MoO5V (I4mm, no. 107) by vdW-DF-C09 → formation energy from the elements -2.1 eV per atom
O4TiV (I-4m2, no. 119), +2.4% (001) biaxial strain by PET-OMat-S (machine-learned potential) → strain energy 10.02 meV atom⁻¹, avg. in-plane stress (+ = tension) 5.358 GPa
C5Mo2TaW2 (P3m1, no. 156) by PW91 → density of states within about 0.2 eV of the Fermi energy 0.287 states/eV per atom
Al2O6SrZr (I-42m, no. 121) by PBE0@PBE → calculated E_gap 5.4 eV
SnPtS4 (P-3m1), +2% biaxial strain in the (0001) plane, other dimensions held by r²SCAN+rVV10 → strain energy 10.87 meV atom⁻¹, avg. in-plane stress (+ = tension) 3.986 GPa
AgCuO4V2 (Cm, no. 8) by PBE+U → average volume per atom 13 Å3/atom
Al3B5N8 (Pmm2, no. 25) by r2SCAN meta-GGA → calculated smallest direct gap 3.153 eV
Ba2O12Sc4TiZr (Pm, no. 6) by HSE03 → calculated E_gap 3.9 eV